{"compound": "Cu4Bi2O", "space_group": "P1", "method": "r2SCAN+rVV10", "volume [Å³ per atom]": 17.5}
{"compound": "NiAlGe", "space_group": "F-43m", "system": "no spin", "method": "DFT (r2SCAN)", "theoretical band gap [eV]": 0.00}
{"compound": "AlO(NO3)", "space_group": "I-4", "system": "(130)-oriented surface", "method": "r2SCAN+rVV10", "surface energy [J/m²]": 0.15}
{"compound": "PNSe", "space_group": "Cmc21", "system": "no spin", "method": "r2SCAN+rVV10", "volume [Å³ per atom]": 18.4}